Computed values

[rVV10] CaMnCl₄ (P2/m): formation energy = -1.91 eV per atom
[r²SCAN] CuGaOS (P2₁/c): formation energy = -1.08 eV per atom